DFT results

compound & space group & functional & remark & bulk modulus [GPa] \\
\hline
HfCrPt4 & Pmmm & DFT (r2SCAN) & not the ground state; doubtful & 201 \\